Computed values

Crystal & System & Functional & Remark & Result \\
\hline
Mo substituting for Al at the Σ3 (112)[1-10] symmetric tilt grain boundary in CsCl-type IrAl & substituting on the most compressed Al site, one solute atom per 0.88 nm² & r2SCAN meta-GGA & not checked against measurements & bulk-to-segregation-site energy difference for the solute, substitutional in bulk IrAl as reference (negative = exothermic segregation) -0.25 eV \\
Cl in place of Al at the IrAl(110) / TaN(0001) (WC-type, Ta-terminated) coincidence interface & areal solute density 1/1.14 nm⁻², commensurate 9:16 surface cells, θ = 5.9°, ε(TaN) = -0.4%, -4.2% & r2SCAN meta-GGA & not checked against measurements; an idealized interface, with no sites tried inside the TaN & lowest segregation energy, referenced to a substitutional site in bulk IrAl (negative values favour segregation) -2.15 eV \\